r2SCAN+D3(BJ) predicts that the (010) surface of Hf2NbVN4 (Cm) (7.8 Å film) has a work function of 3.54 eV.
SOGGA predicts that an In4ZnCa(110) slab (Cmcm, No. 63) (13.0 Å thick film) has a work function of 3.58 eV.
HSE06 gives substitutional Li on the Cu site (site 1 of 2) in Cu3Sr2O5 (Cmmm, No. 65) (1/12 substitution) a density of states within about 0.4 eV of the Fermi level of 0.149 states/eV per atom.
N12 predicts that a RuLaSbO6(11-20) slab (P312, No. 149) (5.3 Å thick film) has an electron affinity of 5.35 eV.
PBEsol gives a neutral Pt vacancy (site 3 of 4) in AuPt9V2 (P4/mmm, No. 123) (24-atom supercell) a mean outward shift of the defect site's first shell of neighbours of -0.057 Å and a largest shift of a host atom of 0.101 Å.
SevenNet-0 (machine-learned potential) gives Mn2TaGe (P4/mmm, No. 123) (remark: doubtful: it relaxed to a cell whose proportions differ from the given one's by over 8%) an elastic constant C44 of 89.86 GPa and a Poisson's ratio (Hill average) of 0.390.
MGGAC predicts that the (100) surface of CaPtGeSi2 (I4mm) (8.5 Å film) (remark: doubtful) has a density of states within about 0.2 eV of the Fermi level of 0.290 states/eV per atom.
HSE06 predicts that substitutional S on the O site in LaBaO (P4/nmm, No. 129) (1/8 substitution) has a substitution energy of 3.56 eV.
vdW-DF3-opt2 predicts that substitutional Ag on the Au site (site 1 of 2) in BiAu3Sr4 (I4/mmm, No. 139) (1/15 substitution) has a density of states within about 0.4 eV of the Fermi level of 0.497 states/eV per atom.
HSE06 gives a NiPd2F8(100) slab (C2/m, No. 12) (8.9 Å thick film) (remark: not the ground state) an ionization energy of 7.78 eV.
r2SCAN gives the (100) surface of Ir3Co (Imm2) (8.1 Å film) (remark: doubtful) a work function of 4.84 eV.
HSEsol+SOC predicts that an In2Se(0001) slab (P63/mmc, No. 194) (16.9 Å thick film) has a density of states within about 0.2 eV of the Fermi level of 0.250 states/eV per atom.
LDA predicts that a film with its surfaces parallel to the (11-20) planes of SnAuNiSb (film thickness ~10 Å, plane indexed on the ordered lattice, Pb replacing the outermost Sn atoms) has a density of states within about 0.2 eV of the Fermi level of 0.531 states/eV per atom.
HSE06 gives substitutional W on the Cr site in CrN2 (P63/mmc, No. 194) (1/18 substitution) a substitution energy of -0.38 eV.
rev-vdW-DF2 gives ordered In0.75Ga0.25Se (P3m1, No. 156) a formation energy of -0.49 eV/atom.
rev-vdW-DF2 gives GaB3N3P (P3m1, No. 156) (remark: doubtful) a mean electron effective mass of 0.49 m_e.
optB86b-vdW gives Au substituting for Mn in MnAl (Pm-3m) (1 in 16) (remark: doubtful: the result may owe much to the strain of another method's geometry) a net spin moment of the cell of 30.46 μB and a largest spin moment on one atom of 2.486 μB.
HSE12s gives the (010) surface of Pd2AsTe (P21/c) (9.7 Å film) (remark: doubtful: it includes the strain energy of another functional's geometry) a surface energy of 0.72 J/m2.
SevenNet-l3i5 (machine-learned potential) predicts that a neutral Ge-on-Fe antisite defect in FeMnCaGe2 (I-4m2, No. 119) (25-atom supercell, elemental reference states) has a formation energy of 0.70 eV.
PBEsol gives a TiSc2B6(10-10) slab (P6/mmm, No. 191) (9.3 Å thick film) a surface energy of 3.28 J/m2.
r2SCAN gives Ag2MnSbSe4 (Pmn21) a lattice constant a of 8.591 Å, a lattice constant b of 7.385 Å and a lattice constant c of 6.937 Å.
PBEsol predicts that CaV2O5 (Pmmn) has a largest spin moment on one atom of 0.691 μB.
BEEF-vdW predicts that a neutral Zn vacancy (site 4 of 4) in Ta3MoZn8 (P3m1) (36-atom cell) has a density of states within about 0.4 eV of the Fermi level of 0.503 states/eV per atom.
r2SCAN gives InCu2IrSc4 (C2/m, No. 12) a lattice constant a of 8.117 Å, a lattice constant b of 4.687 Å, a lattice constant c of 8.141 Å, a density of 6.982 g/cm³, a mean distance to the nearest neighbour of 2.766 Å and a mean distance from Cu to its 14 nearest neighbours of 3.072 Å.